{"compound": "ordered MoS1.5Se0.5", "space_group": "P3m1, no. 156", "system": "biaxial ε∥ = -3%, (0001) plane", "method": "DFT-LDA", "CBM effective mass [m0]": 0.45}
{"compound": "ordered Hf0.25Ti0.75O2", "space_group": "C2/m, no. 12", "system": "-1.6% strain applied along the [001] axis", "method": "HSE06+D3(BJ)-ATM", "calculated smallest valence-to-conduction band gap at the same k-point [eV]": 3.425}
{"compound": "InGaO3", "space_group": "R32, no. 155", "system": "(10-10) biaxial strain, ε∥ = +3%, ε⊥ = 0", "method": "PET-OMAD-S (machine-learned potential)", "energy difference ΔE with respect to the unstrained lattice [meV/atom]": 23.30, "average in-plane stress (σxx + σyy)/2 (tensile > 0) [GPa]": 10.35}
{"compound": "GaTe", "system": "sheet, on the lattice of GaSe", "method": "GGA-PBE", "conduction band minimum below the vacuum level [eV]": 3.68}